DFT results

tetragonal dicopper sulfide was studied in r²SCAN, where its density equals 6.06 g/cm³, its energy above competing phases equals 24 meV/atom and its cohesive energy equals 3.77 eV/atom. Experimentally, it has a density of 5.93 g/cm³ (tetragonal, quenched high-pressure form, specific gravity). Experimentally, Cu2S (phase not stated) has a cohesive energy of 3.55 eV per atom (heats of formation).